Calculated properties

Calculations on substitutional Li on the Nb site in N3 Nb4 (I4/mmm) (lowest-energy inequivalent site, rich limits bounded by the elemental phases or spontaneous vacancy formation, competing compounds not considered) with RPBE on r2SCAN geometries (remark: not checked against measurements) yield a solution energy (Nb-rich, Li from bulk Li) of -0.08 eV and a solution energy (N-rich, Li from bulk Li) of -1.45 eV. With optB86b-vdW on r2SCAN geometries, we obtain for interstitial Ga in C2 Si1 Ti3 (P6₃/mmc) (remark: not checked against measurements; it pushes an atom of Si off its site) a solution energy (against bulk Ga) of 1.26 eV. With rev-vdW-DF2, we obtain for the reaction CHCCHCH(O)CCHC* → CHCCH(O)CHCCH* + C* on Rh(100) (remark: this method missed its lab check) an activation barrier from the adsorbed reactant of 0.94 eV. Calculations on interstitial H next to substitutional Be on the Al site in wurtzite AlN (charge -1, spin 1/2, about Cs symmetry, nucleus: Al with 4 N at 1.87 to 1.90 Å, 4.0 Å from the atom with the most spin) with PBEsol on HSE06 geometries (remark: this charge is never the stable one; the isotropic part lacks core polarization) yield an isotropic ²⁷Al hyperfine coupling a of 27.1 MHz and an axial ²⁷Al hyperfine coupling b (A∥ = a + 2b) of 2.42 MHz.